Simulation summary

formula & space group & theory & remark & result \\
\hline
TaTiW2 & Fm-3m & SevenNet-0 (machine-learned potential) & without LO-TO splitting & highest zone-center phonon 185 cm-1 \\
Sn2 Te6 Zr1 & No. 148 & r2SCAN+D3(BJ) & - & density 6.294 g/cm³; mean distance to the nearest neighbour 2.924 Å; lattice constant a 7.241 Å; lattice constant c 19.07 Å; mean distance from the Te site to its 3 nearest neighbours 2.954 Å \\